DFT results

MoSiC2 (space group P63mc), (11-20) surface, 4.7 Å film by LDA => workfunction 4.98 eV
Al3Ru2, (001)-oriented film, film thickness ~7 Å by PBEsol => workfunction 3.43 eV
MoTiN2, (10-10)-oriented film, film thickness ~7 Å by PBEsol => workfunction 4.31 eV
GeAsSe, neutral As on the Ge site (As_Ge) (site 1 of 2) in a sheet, calculated in a cell of 24 atoms by PBEsol => workfunction 4.36 eV
ZrTiSi2 (space group Pmc21), (010) surface, 10.3 Å film by PBEsol => workfunction 3.80 eV
Sn3C2Ge (space group P3m1), (11-20) surface, 5.7 Å film by PBE => workfunction 4.17 eV
SrSi2 (strontium disilicide) (space group R-3m), (11-20)-oriented surface, 7.8 Å thick film by PW91 => workfunction 2.95 eV
Ta2NbP3, (10-10) film, about 10 Å thick ({11-20} on the underlying hexagonal axes), with Zr for the outermost Ta by PBEsol => workfunction 3.59 eV
(110) half-Heusler SnAuSc surface, 6.9 Å thick film by r2SCAN => workfunction 4.38 eV
(100) Ga2Ta3 surface (space group P4/mbm), 10.3 Å thick film by PBE => workfunction 4.37 eV
(110) half-Heusler PbAuY surface, 7.1 Å thick film by PBEsol => workfunction 4.10 eV
(11-20) NiCoSi4 surface (space group R-3m), 7.6 Å thick film by PBE => workfunction 4.94 eV
ZrS2 (zirconium disulphide), neutral Zr vacancy defect (Vac_Zr) in a sheet, 36-atom simulation cell, biaxially strained in-plane by -0.75% by HSE06 (remark: doubtful) => workfunction 6.68 eV
LaSe (lanthanum monoselenide), (110)-oriented film, around 8 angstroms thick, outermost lanthanum swapped out for yttrium by PBEsol => workfunction 3.06 eV
(001) pyrite-type platinum dibismuthide surface, 13.4 Å thick film by rev-vdW-DF2 => workfunction 4.26 eV
MgZn3O4 (space group Amm2), (010) surface, 4.0 Å film by PBE => workfunction 5.59 eV
(010) NiIrSi2 surface (space group Pmc2_1), 17.9 Å thick film by AM05 => workfunction 4.67 eV
(001) Cr2MoGe6 surface (space group C222), 13.4 Å thick film by PBE (remark: doubtful) => workfunction 4.36 eV
Hf3O8 (space group Cmmm), (010) surface, 11.2 Å film by PBEsol => workfunction 6.87 eV
(110) W6Ti surface (space group C2/m), 8.6 Å thick film by LDA => workfunction 4.37 eV
(0001) AgLi2P surface (space group P6_3/mmc), 15.3 Å thick film by r2SCAN => workfunction 2.09 eV
Fe2AsPTe6, ultrathin sheet by SCAN (remark: doubtful) => workfunction 4.26 eV
CaBi2 (space group Cmcm), (001) surface, 9.0 Å film by rSCAN => workfunction 3.69 eV
(010) NiCoFe surface (space group Imm2), 8.7 Å thick film by PW91 => workfunction 4.44 eV